Relaxed structures from a DFT study of these cases:
- tricarbonyl(2,3-dimethylbutadiene)ruthenium adsorbed on bare NiSi(010), in the setting Pnma, whose b is the shortest axis
- the reaction Ru(dmbd)(CO)3 → Ru(dmbd)(CO)2* + CO* (Ru(dmbd)(CO)3 = tricarbonyl(2,3-dimethylbutadiene)ruthenium) on bare NiSi(010), in the setting Pnma, whose b is the shortest axis
- the reaction Ru(dmbd)(CO)3 → C9H9O3Ru* + H* (by C-H scission; Ru(dmbd)(CO)3 = tricarbonyl(2,3-dimethylbutadiene)ruthenium) on bare NiSi(010), in the setting Pnma, whose b is the shortest axis

They can include metastable forms and reference structures, such as a clean host or a free molecule. Learned potentials proposed many of the starting structures, and made any amorphous part.

A slab (C9H10Ni40O3RuSi40), relaxed in r2SCAN+rVV10 with the first 32 atoms held:
103
Lattice="10.1792 0 0 0 11.0949 0 0 0 27.5" pbc="T T F"
Si 4.181 0.468 6
Si 9.271 0.468 6
Si 1.636 2.305 6
Si 6.726 2.305 6
Ni 5.048 3.819 6
Ni 10.138 3.819 6
Ni 2.504 4.502 6
Ni 7.593 4.502 6
Si 4.181 6.016 6
Si 9.271 6.016 6
Si 1.636 7.853 6
Si 6.726 7.853 6
Ni 5.048 9.367 6
Ni 10.138 9.367 6
Ni 2.504 10.049 6
Ni 7.593 10.049 6
Ni 2.586 1.046 7.674
Ni 7.676 1.046 7.674
Ni 0.041 1.728 7.674
Ni 5.131 1.728 7.674
Si 3.453 3.242 7.674
Si 8.543 3.242 7.674
Si 0.908 5.079 7.674
Si 5.998 5.079 7.674
Ni 2.586 6.593 7.674
Ni 7.676 6.593 7.674
Ni 0.041 7.276 7.674
Ni 5.131 7.276 7.674
Si 3.453 8.79 7.674
Si 8.543 8.79 7.674
Si 0.908 10.626 7.674
Si 5.998 10.626 7.674
Si 4.192 5.833 9.185
Si 9.245 5.831 9.193
Si 1.631 8.034 9.174
Si 6.734 8.029 9.185
Ni 2.49 10.147 9.34
Si 4.188 0.555 9.39
Si 9.268 0.584 9.437
Si 1.612 2.241 9.378
Si 6.712 2.204 9.405
Ni 5.035 3.724 9.364
Ni 10.1 3.713 9.399
Ni 2.473 4.412 9.357
Ni 7.543 4.375 9.419
Ni 5.023 9.478 9.379
Ni 10.104 9.476 9.369
Ni 7.577 10.154 9.378
Ni 2.585 6.617 10.584
Ni 7.644 6.593 10.632
Ni 0.037 7.252 10.599
Ni 5.132 7.271 10.583
Si 0.889 5.159 10.892
Si 3.418 8.721 10.893
Si 8.506 8.681 10.889
Si 5.91 5.132 10.997
Ni 2.582 1.111 11.076
Ni 7.631 1.083 11.202
Ni 5.101 1.698 11.184
Si 8.542 3.251 11.237
Si 3.556 3.374 11.173
Si 1.036 10.561 11.153
Si 5.969 10.603 11.205
Ni 0.037 1.672 11.294
Ni 10.133 8.937 12.446
Ni 2.479 4.95 12.47
Ni 7.564 4.884 12.492
Si 9.379 6.322 12.527
Si 4.199 6.526 12.492
Ni 4.989 8.969 12.511
Si 9.262 11.066 12.52
Ni 10.139 4.099 12.572
Si 1.703 7.422 12.567
Si 6.797 7.483 12.568
Ni 2.457 9.651 12.629
Ni 7.521 9.697 12.55
Si 4.054 0.18 12.723
Si 1.717 2.659 12.66
Si 6.577 2.7 12.755
Ni 4.953 4.31 12.938
H 6.999 0.542 14.012
C 3.849 1.649 14.037
O 2.586 2.043 14.04
H 8.098 1.915 14.405
C 7.078 1.513 14.495
C 4.591 4.712 14.756
Ru 5.164 2.717 15.09
H 7.643 3.862 15.163
O 4.347 5.597 15.478
H 5.92 10.504 15.715
C 6.621 1.423 15.899
C 7.067 3.803 16.079
C 3.84 2.797 16.386
C 6.379 0.056 16.466
H 6.968 4.73 16.63
C 6.78 2.604 16.716
H 7.328 10.689 16.761
O 3.023 2.835 17.193
H 5.73 0.079 17.34
C 6.462 2.572 18.182
H 5.62 1.924 18.42
H 6.247 3.574 18.551
H 7.333 2.194 18.724

A slab (C9H10Ni40O3RuSi40), relaxed in r2SCAN+rVV10 with the first 32 atoms held:
103
Lattice="10.1792 0 0 0 11.0949 0 0 0 27.5" pbc="T T F"
Si 4.181 0.468 6
Si 9.271 0.468 6
Si 1.636 2.305 6
Si 6.726 2.305 6
Ni 5.048 3.819 6
Ni 10.138 3.819 6
Ni 2.504 4.502 6
Ni 7.593 4.502 6
Si 4.181 6.016 6
Si 9.271 6.016 6
Si 1.636 7.853 6
Si 6.726 7.853 6
Ni 5.048 9.367 6
Ni 10.138 9.367 6
Ni 2.504 10.049 6
Ni 7.593 10.049 6
Ni 2.586 1.046 7.674
Ni 7.676 1.046 7.674
Ni 0.041 1.728 7.674
Ni 5.131 1.728 7.674
Si 3.453 3.242 7.674
Si 8.543 3.242 7.674
Si 0.908 5.079 7.674
Si 5.998 5.079 7.674
Ni 2.586 6.593 7.674
Ni 7.676 6.593 7.674
Ni 0.041 7.276 7.674
Ni 5.131 7.276 7.674
Si 3.453 8.79 7.674
Si 8.543 8.79 7.674
Si 0.908 10.626 7.674
Si 5.998 10.626 7.674
Si 1.624 7.945 9.236
Si 1.636 2.307 9.349
Ni 2.513 4.476 9.342
Si 4.225 5.961 9.305
Si 9.237 5.956 9.29
Si 6.713 7.873 9.313
Ni 10.117 9.398 9.349
Ni 2.507 10.108 9.311
Si 4.192 0.538 9.383
Si 9.243 0.491 9.356
Si 6.705 2.282 9.364
Ni 5.041 3.795 9.358
Ni 10.103 3.782 9.35
Ni 7.555 4.469 9.368
Ni 5.044 9.401 9.353
Ni 7.577 10.05 9.383
Ni 2.563 6.606 10.771
Si 0.914 5.089 10.918
Ni 0.073 7.249 10.856
Si 3.42 8.752 10.926
Ni 7.672 6.577 10.96
Ni 5.134 7.268 10.961
Si 8.557 8.7 10.98
Si 0.982 10.638 11.01
Si 5.967 10.673 11.04
Ni 2.597 1.114 11.055
Ni 7.653 1.075 11.058
Ni 0.015 1.723 11.051
Si 8.457 3.228 11.112
Si 5.957 5.095 11.059
Ni 5.145 1.75 11.18
Si 3.592 3.359 11.152
Ni 7.544 9.973 12.444
Si 9.308 0.197 12.469
Ni 10.1 3.883 12.495
Ni 2.427 4.651 12.52
Si 9.387 5.991 12.524
Ni -0.001 9.221 12.465
Ni 4.949 9.302 12.482
Ni 2.469 9.932 12.532
Si 4.13 0.316 12.636
Si 1.632 2.502 12.554
Si 3.96 6.298 12.625
Si 1.76 7.747 12.639
Si 6.704 7.915 12.583
Ni 7.543 4.653 12.711
Si 6.676 2.469 12.827
Ni 4.973 4.176 12.944
C 6.876 5.758 14.071
O 6.75 7.039 14.089
H 6.954 0.408 14.224
C 7.172 1.473 14.41
H 8.266 1.566 14.459
C 4.442 3.732 14.749
Ru 6.388 4.279 15.15
H 4.748 0.791 15.275
O 3.501 3.323 15.305
H 8.852 3.355 15.335
C 6.539 1.891 15.706
C 5.387 1.031 16.13
C 8.198 3.636 16.156
H 5.766 0.075 16.511
C 7.189 2.73 16.623
C 5.832 5.334 16.562
H 4.761 1.486 16.894
H 8.662 4.286 16.887
O 5.464 6.053 17.383
C 6.771 2.791 18.067
H 5.691 2.78 18.2
H 7.165 3.687 18.544
H 7.176 1.922 18.595

A slab (C9H10Ni40O3RuSi40), relaxed in r2SCAN+rVV10 with the first 32 atoms held:
103
Lattice="10.1792 0 0 0 11.0949 0 0 0 27.5" pbc="T T F"
Si 4.181 0.468 6
Si 9.271 0.468 6
Si 1.636 2.305 6
Si 6.726 2.305 6
Ni 5.048 3.819 6
Ni 10.138 3.819 6
Ni 2.504 4.502 6
Ni 7.593 4.502 6
Si 4.181 6.016 6
Si 9.271 6.016 6
Si 1.636 7.853 6
Si 6.726 7.853 6
Ni 5.048 9.367 6
Ni 10.138 9.367 6
Ni 2.504 10.049 6
Ni 7.593 10.049 6
Ni 2.586 1.046 7.674
Ni 7.676 1.046 7.674
Ni 0.041 1.728 7.674
Ni 5.131 1.728 7.674
Si 3.453 3.242 7.674
Si 8.543 3.242 7.674
Si 0.908 5.079 7.674
Si 5.998 5.079 7.674
Ni 2.586 6.593 7.674
Ni 7.676 6.593 7.674
Ni 0.041 7.276 7.674
Ni 5.131 7.276 7.674
Si 3.453 8.79 7.674
Si 8.543 8.79 7.674
Si 0.908 10.626 7.674
Si 5.998 10.626 7.674
Si 9.252 0.402 9.257
Si 4.169 0.461 9.343
Si 1.664 2.344 9.318
Si 6.699 2.343 9.301
Ni 10.136 3.848 9.342
Ni 2.494 4.512 9.329
Ni 7.581 4.536 9.316
Si 4.186 6.016 9.342
Si 1.619 7.828 9.342
Si 6.716 7.853 9.344
Ni 7.57 10.035 9.332
Ni 5.025 3.834 9.352
Si 9.283 6.041 9.37
Ni 10.13 9.332 9.353
Ni 5.031 9.369 9.395
Ni 2.497 10.018 9.399
Ni 10.166 1.738 10.818
Ni 7.695 1.077 10.9
Si 8.517 3.256 10.937
Ni 2.594 1.064 11.008
Ni 5.146 1.737 11.016
Si 3.455 3.234 11.026
Si 6.012 5.058 11.038
Ni 2.579 6.562 10.979
Ni 7.67 6.621 11.036
Si 8.57 8.792 11.033
Si 0.872 10.689 10.969
Si 6.022 10.69 11.01
Si 0.949 5.03 11.091
Ni 0.06 7.232 11.127
Ni 5.141 7.264 11.05
Si 3.43 8.709 11.071
Si 1.444 2.242 12.527
Ni 10.012 3.757 12.539
Ni 7.561 4.464 12.547
Ni 5.002 9.446 12.505
Ni 10.112 9.457 12.541
Ni 2.422 10.071 12.476
Ni 7.609 10.159 12.53
Si 6.862 2.333 12.6
Si 4.258 5.896 12.596
Si 6.759 8.05 12.602
Si 4.128 0.44 12.655
Si 9.364 0.541 12.654
Ni 5.032 3.73 12.713
Ni 2.45 4.347 12.716
Si 9.25 5.905 12.656
Si 1.624 7.94 12.724
C 2.948 5.969 13.848
C 4.197 2.757 14.022
O 4.031 1.5 14.134
O 2.085 6.979 14.094
Ru 3.636 4.393 15.047
H 7.006 5.636 15.117
H 5.794 7.332 15.237
C 2.054 3.542 15.594
H 7.221 3.947 15.593
H 4.16 7.912 15.577
C 6.851 4.918 15.923
C 4.996 7.336 15.978
O 1.124 3.055 16.058
C 5.425 4.827 16.367
C 4.555 5.964 16.373
H 5.464 2.694 16.569
H 2.484 6.51 16.587
C 4.856 3.575 16.738
H 7.469 5.236 16.77
C 3.201 5.714 16.757
H 5.368 7.866 16.861
H 4.17 3.497 17.572
H 2.98 5.08 17.607

A slab (C9H10Ni40O3RuSi40), relaxed in r2SCAN+rVV10 with the first 32 atoms held:
103
Lattice="10.1792 0 0 0 11.0949 0 0 0 27.5" pbc="T T F"
Si 4.181 0.468 6
Si 9.271 0.468 6
Si 1.636 2.305 6
Si 6.726 2.305 6
Ni 5.048 3.819 6
Ni 10.138 3.819 6
Ni 2.504 4.502 6
Ni 7.593 4.502 6
Si 4.181 6.016 6
Si 9.271 6.016 6
Si 1.636 7.853 6
Si 6.726 7.853 6
Ni 5.048 9.367 6
Ni 10.138 9.367 6
Ni 2.504 10.049 6
Ni 7.593 10.049 6
Ni 2.586 1.046 7.674
Ni 7.676 1.046 7.674
Ni 0.041 1.728 7.674
Ni 5.131 1.728 7.674
Si 3.453 3.242 7.674
Si 8.543 3.242 7.674
Si 0.908 5.079 7.674
Si 5.998 5.079 7.674
Ni 2.586 6.593 7.674
Ni 7.676 6.593 7.674
Ni 0.041 7.276 7.674
Ni 5.131 7.276 7.674
Si 3.453 8.79 7.674
Si 8.543 8.79 7.674
Si 0.908 10.626 7.674
Si 5.998 10.626 7.674
Si 9.269 5.838 9.182
Si 4.198 5.861 9.196
Si 1.639 8.038 9.188
Si 6.701 8.021 9.192
Ni 2.481 4.413 9.339
Ni 7.555 4.4 9.347
Si 4.169 0.581 9.42
Si 9.251 0.565 9.408
Si 1.637 2.215 9.414
Si 6.697 2.204 9.418
Ni 5.026 3.728 9.363
Ni 10.116 3.713 9.371
Ni 4.994 9.471 9.377
Ni 10.112 9.477 9.396
Ni 2.494 10.149 9.365
Ni 7.566 10.141 9.389
Ni 2.587 6.609 10.581
Ni 7.665 6.594 10.604
Ni 0.04 7.252 10.612
Ni 5.109 7.277 10.666
Si 0.887 5.149 10.889
Si 5.964 5.148 10.917
Si 8.504 8.676 10.907
Si 3.374 8.737 11.004
Ni 2.577 1.136 11.245
Ni 7.595 1.098 11.225
Ni 0.013 1.686 11.208
Si 3.5 3.342 11.162
Si 8.555 3.309 11.164
Si 1.103 10.516 11.201
Si 5.981 10.538 11.183
Ni 5.073 1.669 11.276
Si 9.207 11.075 12.381
Ni 7.55 4.936 12.522
Ni 2.458 4.96 12.511
Si 1.666 7.332 12.517
Ni 10.137 8.939 12.47
Si 1.581 2.775 12.587
Ni 4.979 4.176 12.622
Ni 10.06 4.178 12.585
Si 4.278 6.379 12.577
Si 9.353 6.39 12.568
Si 6.808 7.43 12.552
Ni 4.968 8.902 12.622
Ni 7.511 9.67 12.588
Si 4.104 0.004 12.669
Si 6.676 2.748 12.659
Ni 2.403 9.58 12.98
C 1.438 10.11 14.369
C 6.149 10.761 14.921
C 3.583 1.037 15.142
H 5.063 7.499 15.12
Ru 4.323 10.388 15.079
O 7.273 10.953 15.091
O 0.755 10.537 15.196
O 3.193 2.099 15.346
H 2.786 6.937 15.293
C 4.97 8.347 15.784
H 1.596 8.003 16.051
C 2.586 7.563 16.162
H 5.863 8.541 16.368
C 3.679 8.565 16.36
H 2.561 6.906 17.038
C 3.495 9.757 17.106
C 4.644 10.615 17.216
H 1.351 9.599 17.403
H 5.613 10.193 17.457
H 2.028 0.101 17.724
H 4.477 0.498 17.653
C 2.217 10.124 17.793
H 2.314 9.878 18.855

A slab (C9H10Ni40O3RuSi40), relaxed in r2SCAN+rVV10 with the first 32 atoms held:
103
Lattice="10.1792 0 0 0 11.0949 0 0 0 27.5" pbc="T T F"
Si 4.181 0.468 6
Si 9.271 0.468 6
Si 1.636 2.305 6
Si 6.726 2.305 6
Ni 5.048 3.819 6
Ni 10.138 3.819 6
Ni 2.504 4.502 6
Ni 7.593 4.502 6
Si 4.181 6.016 6
Si 9.271 6.016 6
Si 1.636 7.853 6
Si 6.726 7.853 6
Ni 5.048 9.367 6
Ni 10.138 9.367 6
Ni 2.504 10.049 6
Ni 7.593 10.049 6
Ni 2.586 1.046 7.674
Ni 7.676 1.046 7.674
Ni 0.041 1.728 7.674
Ni 5.131 1.728 7.674
Si 3.453 3.242 7.674
Si 8.543 3.242 7.674
Si 0.908 5.079 7.674
Si 5.998 5.079 7.674
Ni 2.586 6.593 7.674
Ni 7.676 6.593 7.674
Ni 0.041 7.276 7.674
Ni 5.131 7.276 7.674
Si 3.453 8.79 7.674
Si 8.543 8.79 7.674
Si 0.908 10.626 7.674
Si 5.998 10.626 7.674
Si 4.173 5.82 9.176
Si 9.269 5.822 9.171
Si 1.626 8.047 9.175
Si 6.721 8.044 9.172
Si 4.16 0.582 9.421
Si 9.263 0.594 9.439
Si 1.622 2.191 9.427
Si 6.717 2.19 9.44
Ni 5.022 3.705 9.393
Ni 10.121 3.707 9.355
Ni 2.465 4.38 9.369
Ni 7.557 4.391 9.355
Ni 5.011 9.485 9.369
Ni 10.101 9.489 9.378
Ni 2.478 10.161 9.376
Ni 7.581 10.164 9.356
Ni 2.573 6.61 10.568
Ni 7.671 6.613 10.573
Ni 0.032 7.246 10.574
Ni 5.118 7.264 10.573
Si 0.884 5.147 10.894
Si 5.965 5.177 10.879
Si 3.405 8.696 10.893
Si 8.509 8.706 10.88
Ni 2.538 1.084 11.245
Ni 5.081 1.686 11.243
Si 3.39 3.279 11.219
Si 8.621 3.314 11.16
Si 0.88 10.586 11.193
Si 6.104 10.561 11.163
Ni 7.671 1.108 11.287
Ni 0.032 1.69 11.266
Ni 4.956 4.185 12.544
Ni 2.448 4.972 12.499
Ni 7.565 4.959 12.461
Si 4.257 6.419 12.531
Si 1.686 7.426 12.528
Ni 5.035 8.916 12.454
Ni 10.073 8.914 12.467
Si 4.143 11.055 12.497
Si 6.673 2.79 12.552
Ni 10.073 4.222 12.6
Si 9.353 6.45 12.562
Si 6.814 7.42 12.551
Ni 7.546 9.64 12.605
Ni 2.405 9.663 12.586
Si 9.227 0.099 12.788
Si 1.573 2.7 12.853
H 1.699 0.114 13.858
H 9.125 2.719 14.191
H 7.102 0.637 14.68
C 9.269 0.58 14.694
C 1.53 11.031 14.917
C 9.463 2.063 15.001
H 7.738 10.108 15.004
C 7.897 0.087 15.188
Ru 1.464 2.24 15.379
C 3.395 2.186 15.412
C 0.261 11.055 15.441
O 4.538 2.169 15.458
C 1.345 4.107 15.523
H 2.334 10.563 15.473
O 1.269 5.231 15.728
H 8.916 2.336 15.908
H 7.768 0.263 16.26
H 9.662 9.477 16.587
C 0.011 10.419 16.771
C 1.172 2.084 17.274
H 0.943 10.192 17.288
H 9.553 11.018 17.42
O 1.013 2.095 18.407

A slab (C9H10Ni40O3RuSi40), relaxed in r2SCAN+rVV10 with the first 32 atoms held:
103
Lattice="10.1792 0 0 0 11.0949 0 0 0 27.5" pbc="T T F"
Si 4.181 0.468 6
Si 9.271 0.468 6
Si 1.636 2.305 6
Si 6.726 2.305 6
Ni 5.048 3.819 6
Ni 10.138 3.819 6
Ni 2.504 4.502 6
Ni 7.593 4.502 6
Si 4.181 6.016 6
Si 9.271 6.016 6
Si 1.636 7.853 6
Si 6.726 7.853 6
Ni 5.048 9.367 6
Ni 10.138 9.367 6
Ni 2.504 10.049 6
Ni 7.593 10.049 6
Ni 2.586 1.046 7.674
Ni 7.676 1.046 7.674
Ni 0.041 1.728 7.674
Ni 5.131 1.728 7.674
Si 3.453 3.242 7.674
Si 8.543 3.242 7.674
Si 0.908 5.079 7.674
Si 5.998 5.079 7.674
Ni 2.586 6.593 7.674
Ni 7.676 6.593 7.674
Ni 0.041 7.276 7.674
Ni 5.131 7.276 7.674
Si 3.453 8.79 7.674
Si 8.543 8.79 7.674
Si 0.908 10.626 7.674
Si 5.998 10.626 7.674
Si 4.198 5.864 9.186
Si 9.275 5.855 9.196
Si 1.631 8.03 9.187
Si 6.705 8.025 9.197
Ni 2.478 4.42 9.319
Si 4.166 0.572 9.411
Si 9.255 0.554 9.417
Si 1.631 2.222 9.4
Si 6.694 2.197 9.417
Ni 5.033 3.733 9.366
Ni 10.114 3.718 9.354
Ni 7.563 4.395 9.369
Ni 4.988 9.469 9.372
Ni 10.116 9.466 9.391
Ni 2.489 10.143 9.37
Ni 7.56 10.14 9.411
Ni 2.585 6.598 10.568
Ni 7.674 6.602 10.616
Ni 0.048 7.258 10.669
Ni 5.098 7.288 10.654
Si 0.885 5.131 10.885
Si 5.954 5.176 10.909
Si 8.53 8.693 10.925
Si 3.351 8.733 11.013
Si 3.488 3.338 11.128
Ni 7.575 1.069 11.226
Ni 2.574 1.151 11.215
Ni 0.023 1.66 11.221
Si 8.596 3.283 11.157
Si 1.126 10.511 11.217
Si 5.901 10.536 11.218
Ni 5.049 1.653 11.268
Si 9.204 0.016 12.455
Si 6.645 2.767 12.541
Ni 2.462 4.934 12.503
Ni 7.553 4.904 12.482
Si 1.652 7.211 12.524
Si 6.817 7.487 12.527
Ni 7.496 9.72 12.544
Si 1.598 2.759 12.577
Ni 4.956 4.186 12.599
Ni 10.07 4.159 12.597
Si 4.262 6.394 12.567
Si 9.338 6.352 12.591
Ni 4.921 8.858 12.649
Ni 0.017 8.978 12.559
Si 3.963 11.058 12.709
Ni 2.363 9.412 13.072
C 1.002 9.427 14.293
C 5.53 0.425 14.976
H 5.482 7.872 15.008
O 6.504 1.025 15.087
Ru 3.966 10.498 15.115
C 2.605 0.702 15.258
H 3.465 6.706 15.275
O 0.437 9.437 15.314
O 1.801 1.491 15.484
C 5.197 8.669 15.681
H 2.045 7.475 15.991
C 3.108 7.285 16.124
H 6.034 9.093 16.223
C 3.922 8.527 16.309
H 3.224 6.662 17.019
C 3.468 9.596 17.128
C 4.354 10.715 17.254
H 1.43 8.914 17.424
H 5.412 10.551 17.423
H 3.962 0.502 17.748
C 2.166 9.577 17.866
H 1.736 10.578 17.925
H 2.355 9.244 18.892

A slab (C9H10Ni40O3RuSi40), relaxed in r2SCAN+rVV10 with the first 32 atoms held:
103
Lattice="10.1792 0 0 0 11.0949 0 0 0 27.5" pbc="T T F"
Si 4.181 0.468 6
Si 9.271 0.468 6
Si 1.636 2.305 6
Si 6.726 2.305 6
Ni 5.048 3.819 6
Ni 10.138 3.819 6
Ni 2.504 4.502 6
Ni 7.593 4.502 6
Si 4.181 6.016 6
Si 9.271 6.016 6
Si 1.636 7.853 6
Si 6.726 7.853 6
Ni 5.048 9.367 6
Ni 10.138 9.367 6
Ni 2.504 10.049 6
Ni 7.593 10.049 6
Ni 2.586 1.046 7.674
Ni 7.676 1.046 7.674
Ni 0.041 1.728 7.674
Ni 5.131 1.728 7.674
Si 3.453 3.242 7.674
Si 8.543 3.242 7.674
Si 0.908 5.079 7.674
Si 5.998 5.079 7.674
Ni 2.586 6.593 7.674
Ni 7.676 6.593 7.674
Ni 0.041 7.276 7.674
Ni 5.131 7.276 7.674
Si 3.453 8.79 7.674
Si 8.543 8.79 7.674
Si 0.908 10.626 7.674
Si 5.998 10.626 7.674
Si 4.187 5.866 9.199
Si 9.294 5.889 9.229
Si 1.618 7.999 9.205
Si 6.718 8.013 9.203
Ni 10.126 3.736 9.349
Ni 2.474 4.413 9.331
Si 4.146 0.561 9.403
Si 9.275 0.551 9.429
Si 1.622 2.204 9.427
Si 6.706 2.222 9.4
Ni 5.026 3.732 9.371
Ni 7.579 4.413 9.361
Ni 4.998 9.46 9.362
Ni 10.115 9.455 9.367
Ni 2.47 10.13 9.369
Ni 7.58 10.136 9.383
Ni 2.589 6.596 10.622
Ni 7.674 6.607 10.633
Ni 0.062 7.272 10.744
Ni 5.107 7.287 10.674
Si 0.901 5.121 10.92
Si 5.963 5.167 10.903
Si 8.56 8.716 10.939
Si 3.368 8.724 10.956
Si 3.457 3.319 11.143
Si 6.001 10.541 11.139
Ni 2.563 1.095 11.246
Ni 7.605 1.085 11.197
Ni 0.018 1.664 11.244
Ni 5.081 1.683 11.212
Si 8.6 3.3 11.156
Si 0.993 10.478 11.253
Si 9.189 0.053 12.55
Ni 2.47 4.931 12.546
Ni 7.538 4.906 12.505
Si 6.749 7.475 12.512
Si 4.148 0.071 12.627
Si 6.672 2.746 12.57
Ni 10.086 4.127 12.615
Ni 4.965 4.16 12.582
Si 9.337 6.296 12.566
Si 4.281 6.374 12.603
Si 1.765 7.383 12.582
Ni 4.959 8.942 12.586
Ni 7.512 9.707 12.58
Si 1.617 2.713 12.672
Ni 10.065 8.75 12.827
Ni 2.428 9.624 12.837
C 9.664 8.648 14.554
C 2.066 10.534 14.566
Ru 4.044 10.333 14.869
O 1.097 11.002 15.022
C 4.318 1.07 15.075
H 6.599 7.424 15.291
O 4.501 2.172 15.358
H 5.001 6.676 15.447
H 6.844 9.823 15.435
O 9.379 8.55 15.659
H 2.885 7.127 15.794
C 5.698 7.38 15.9
C 5.907 9.933 15.974
C 5.125 8.74 16.132
C 3.794 8.918 16.596
C 2.808 7.791 16.657
H 1.789 8.175 16.708
H 5.955 10.665 16.773
H 5.984 6.976 16.879
C 3.437 10.254 16.97
H 2.394 10.448 17.188
H 4.132 10.856 17.543
H 2.98 7.189 17.555

A slab (C9H10Ni40O3RuSi40), relaxed in r2SCAN+rVV10 with the first 32 atoms held:
103
Lattice="10.1792 0 0 0 11.0949 0 0 0 27.5" pbc="T T F"
Si 4.181 0.468 6
Si 9.271 0.468 6
Si 1.636 2.305 6
Si 6.726 2.305 6
Ni 5.048 3.819 6
Ni 10.138 3.819 6
Ni 2.504 4.502 6
Ni 7.593 4.502 6
Si 4.181 6.016 6
Si 9.271 6.016 6
Si 1.636 7.853 6
Si 6.726 7.853 6
Ni 5.048 9.367 6
Ni 10.138 9.367 6
Ni 2.504 10.049 6
Ni 7.593 10.049 6
Ni 2.586 1.046 7.674
Ni 7.676 1.046 7.674
Ni 0.041 1.728 7.674
Ni 5.131 1.728 7.674
Si 3.453 3.242 7.674
Si 8.543 3.242 7.674
Si 0.908 5.079 7.674
Si 5.998 5.079 7.674
Ni 2.586 6.593 7.674
Ni 7.676 6.593 7.674
Ni 0.041 7.276 7.674
Ni 5.131 7.276 7.674
Si 3.453 8.79 7.674
Si 8.543 8.79 7.674
Si 0.908 10.626 7.674
Si 5.998 10.626 7.674
Si 1.648 7.957 9.234
Ni 10.12 3.766 9.348
Si 4.209 5.929 9.277
Si 9.22 5.94 9.259
Si 6.725 7.893 9.312
Ni 10.114 9.418 9.324
Ni 2.5 10.102 9.338
Si 4.189 0.511 9.374
Si 9.263 0.515 9.386
Si 1.621 2.27 9.358
Si 6.716 2.252 9.377
Ni 5.048 3.775 9.371
Ni 7.553 4.449 9.383
Ni 2.496 4.457 9.352
Ni 5.046 9.414 9.387
Ni 7.578 10.087 9.351
Ni 0.047 7.293 10.736
Ni 2.592 6.608 10.776
Si 0.863 5.162 10.893
Ni 5.126 7.256 10.885
Si 3.424 8.734 10.949
Si 8.522 8.74 10.945
Ni 2.567 1.072 11.048
Si 8.578 3.2 11.029
Ni 7.665 6.581 10.955
Ni 7.683 1.084 11.12
Ni 5.133 1.724 11.115
Si 3.476 3.271 11.087
Si 5.967 5.069 11.087
Si 0.956 10.575 11.063
Si 5.996 10.672 11.104
Ni 0.052 1.668 11.184
Ni 2.399 4.726 12.446
Ni 7.719 4.6 12.527
Ni 10.124 9.122 12.498
Ni 4.969 9.284 12.504
Ni 7.555 9.909 12.54
Si 9.306 0.155 12.615
Ni 10.113 4.002 12.584
Si 4.164 6.126 12.602
Si 9.435 6.228 12.584
Si 1.676 7.604 12.633
Si 6.707 7.827 12.605
Ni 2.426 9.814 12.571
Si 4.051 0.32 12.691
Si 1.652 2.534 12.665
Ni 4.907 3.941 12.743
Si 6.668 2.545 12.773
H 8.734 3.816 13.471
H 6.578 0.473 14.026
C 3.721 1.653 14.083
O 2.429 1.961 14.105
C 6.758 1.515 14.315
H 7.085 4.213 14.738
Ru 4.976 2.598 15.298
C 3.808 4.063 15.475
C 7.002 1.603 15.701
C 6.728 4.053 15.747
O 3.107 4.925 15.764
H 6.971 10.558 15.862
H 6.544 4.953 16.322
C 7.281 0.328 16.449
C 6.966 2.861 16.43
H 8.36 0.243 16.612
C 4.205 1.767 16.793
H 6.797 0.285 17.423
O 3.656 1.285 17.678
C 7.098 2.869 17.927
H 8.149 2.726 18.194
H 6.783 3.832 18.327
H 6.526 2.086 18.421
